Calculated properties

We ran DFT-r2SCAN on monoclinic Ge₃SnSi₂N₈ [Pm, No. 6] (remark: doubtful: the cell and its end members may not have kept one structure) and found that its energy of mixing from Ge3Si3N8 and Ge3Sn3N8 in the P-6 structure is 60.36 meV/atom.
We ran DFT-PBEsol on the (100) surface of Ag2CuSn [Pmn21] (4.6 Å film) and found that its work function is 4.54 eV.
We ran DFT-PBEsol on the (100) surface of orthorhombic PtSi [Pnma] (5.6 Å film) and found that its density of states within about 0.2 eV of the Fermi level is 0.553 states/eV per atom.
We ran DFT-PBE on the (10-10) surface of CrFeTe2 [P-3m1] (13.9 Å film) (remark: doubtful: it includes the strain energy of another functional's geometry) and found that its surface energy is 0.62 J/m².
We ran DFT-PBE on the (100) surface of ZnO [P42/mnm] (11.0 Å film) and found that its electron affinity is 4.62 eV. Measurements on ZnO (P63mc) find an electron affinity of 4.4 eV.
When C substituting for N in BN [F-43m] (1 in 27) is calculated with DFT-PBEsol, the lattice constant a is 3.614 Å, the mean distance from the doped site to its 4 nearest neighbours is 1.575 Å and the change in volume per atom is 0.545 %.
When the neutral point defect Znᵢ in monoclinic Be₃ZnO₃Se [Pm, No. 6] (vs. pure elements, 32 atoms/cell) is calculated with DFT-PBEsol, the formation energy is 1.92 eV.
When tetragonal Cs₂NiO₂(110) surface [I4/mmm, No. 139] (slab thickness = 9.2 Å) is calculated with DFT-PBEsol, the ionization potential is 3.71 eV.
When orthorhombic Ga₅P₂As₃(100) surface [Imm2, No. 44] (slab thickness = 5.9 Å) is calculated with DFT-r2SCAN, the ionization potential is 5.41 eV.
When the point defect B_C (site 4 of 4) in tetragonal Si₂C₃ [I4̄m2, No. 119] (16.7% B doping) is calculated with DFT-PBE, the lattice constant a is 2.966 Å, the lattice constant c is 22.48 Å, the mean distance from the doped site to its 4 nearest neighbours is 2.010 Å and the change in volume per atom is 3.571 %.
When the point defect Nb_W in hexagonal TaW₂Mo₂N₅ [P6̄m2, No. 187] (1 out of 8) is calculated with DFT-PBE, the lattice constant a is 2.895 Å, the lattice constant c is 14.38 Å, the mean distance from the doped site to its 6 nearest neighbours is 2.214 Å and the change in volume per atom is 0.260 %.
We ran DFT-PBEsol on L12 NbCo₃(111) surface (slab thickness = 12.4 Å) and found that its surface energy is 3.01 J/m².
When cubic Na₃AgIn₂ [Fd3̄m, No. 227] is calculated with r2SCAN+rVV10, the density of states within about 0.4 eV of the Fermi level is 0.331 states/eV per atom.
We ran DFT-r2SCAN on a neutral Ta vacancy in KTaO3 [Pm-3m] (35-atom cell, from the pure elements) and found that its formation energy is 19.60 eV.
We ran DFT-PBEsol on the (100) surface of PdPtGeSi [Pmn21] (7.1 Å film) and found that its mean distance to the nearest neighbour is 2.400 Å, its distance between the film's outermost nuclei is 5.507 Å and its shortest distance between two atoms is 2.328 Å.
When the neutral point defect V_In in rhombohedral InGaN₂ [R3m, No. 160] (simulation box of 28 atoms) is calculated with PBEsol+D3(BJ), the net spin moment of the cell is 3.001 μB and the largest spin moment on one atom is 0.485 μB.
We ran PET-OMat-S (machine-learned potential) on the point defect Cl_S (site 3 of 3) in monoclinic Al₂S₃ (aluminum sulfide) [Cc, No. 9] (1 out of 18) and found that its substitution energy is -0.10 eV.
When tetragonal GeSiO₄(100) surface [P4̄2₁m, No. 113] (slab thickness = 4.3 Å) is calculated with HSE06@PBE, the calculated smallest direct gap is 4.993 eV.
When Ga4AlP2Sb3 [P1] is calculated with DFT-PBE, the volume is 26.0 Å³ per atom.
We ran AM05 on hexagonal Cr₂CO(112̄0) surface [P6̄m2, No. 187] (slab thickness = 4.1 Å) (remark: doubtful) and found that its work function is 4.21 eV.
We ran DFT-PBEsol on the (11-20) surface of AlBN2 [P3m1] (4.3 Å film) and found that its ionization potential is 4.98 eV.
We ran PBE+D3(BJ) on a two-dimensional structure of monoclinic NbWS₂Se₂ [Cm, No. 8] (1-layer) and found that its formation energy is -0.77 eV per atom.
We ran SevenNet-l3i5 (machine-learned potential) on the neutral point defect V_Si (site 4 of 5) in monoclinic Ti₈Si₇Ge [C2/m, No. 12] (vs. pure elements, 32 atoms/cell) (remark: doubtful: it relaxed to a cell whose proportions differ from the given one's by over 8%) and found that its formation energy is 1.12 eV.
We ran DFT-PBE on ZrW2TiC4 [C2/m] and found that its volume is 11.0 Å³ per atom.
We ran DFT-HSE06 on diamond (carbon) and found that its calculated band gap is 5.83 eV. Measurements on it find a band gap of 5.47 eV (diamond II).
We ran MACE-MPA-0 (machine-learned potential) on orthorhombic IrNiSi₂(100) surface [Pmn2₁, No. 31] (slab thickness = 3.5 Å) (remark: doubtful) and found that its surface energy is 1.41 J/m².
When Zn4Se2STe [Pmm2] is calculated with PET-MAD-S 1.6 (machine-learned potential), the elastic Debye temperature is 277.4 K.
We ran LAK on the point defect Li_Mg in cubic MgCuSn [F4̄3m, No. 216] (1 out of 8) (remark: doubtful: it includes the strain energy of another functional's geometry) and found that its substitution energy is 0.14 eV.
We ran LDA+U on tetragonal Sr₂HfTiO₆ [P4/mmm, No. 123] and found that its volume is 12.5 Å³ per atom.
When the (11-20) surface of Al2AsSb [R3m] (12.7 Å film) is calculated with LAK, the ionization potential is 5.17 eV.
We ran DFT-PBEsol on the (001) surface of MnCoSi [Pnma] (6.8 Å film) and found that its density of states within about 0.2 eV of the Fermi level is 0.875 states/eV per atom, its spin polarisation near the Fermi level is -55.65 % and its largest spin moment on one atom is 3.255 μB.
We ran PBE+D3(BJ) on a two-dimensional structure of monoclinic VSnS₃Se [P2₁/m, No. 11] (1-layer) and found that its mean distance to the nearest neighbour is 2.425 Å, its height between the outermost atoms is 3.071 Å, its lattice constant a is 3.416 Å and its lattice constant b is 6.389 Å.